Simulation summary

crystal	space group	case	functional	result
ordered Cd0.5Zn0.5S	I-42d, #122	(110) surface plane, 4.0 Å film	DFT-r2SCAN	γ_surf 0.41 J/m2
Ba2SrGa	P4/mmm	-	DFT-r2SCAN	DOS near EF (about ±0.4 eV) 0.961 states/eV per atom